Computed values

When the N_Ge–V_Ge complex in Ge (at the measured lattice, charge 0, spin 1/2, about Cs symmetry, nucleus: Ge with 4 Ge at 2.45 to 2.47 Å, 2.47 Å from the atom with the most spin, mean of 2 alike) is calculated with DD-PBE0 on HSE06 geometries (remark: probably depends on the cell's size; sensitive to the k-mesh), the Voronoi atomic spin population ρ is 0.042 electrons.

When Si on Hf's site next to W on Hf's site in monoclinic HfO2 (P21/c) (charge +1, spin 1/2, about C1 symmetry, nucleus: W with 7 O at 1.91 to 2.22 Å, part of the defect and with the most spin) is calculated with DD-PBE0 on HSE06 geometries, the Voronoi atomic spin population ρ is 0.746 electrons.

When the N_O–Ti_Zr complex in monoclinic O2Zr (charge 0, spin 1/2, on the O site with 3 Zr at a mean 2.09 Å, about C1 symmetry, nucleus: Zr with 6 O at 2.05 to 2.25 Å and 1 N at 2.18 Å, 2.18 Å from the atom with the most spin) is calculated with PBEsol on HSE06 geometries (remark: this charge is never the stable one), the Voronoi atomic spin population ρ is 0.005 electrons.

When the Au_Si–S_Si complex in Si (charge 0, spin 1/2, about Cs symmetry, nucleus: Si with 3 Si at 2.32 to 2.34 Å and 1 Au at 2.35 Å, 2.35 Å from the atom with the most spin) is calculated with HSE06, the Voronoi atomic spin population ρ is 0.010 electrons, the atomic s spin population ρs (PAW sphere) is -0.003 electrons, the p-projected spin magnetization within the atom's PAW sphere is -0.004 electrons and the atomic d spin population ρd (PAW sphere) is 0.005 electrons.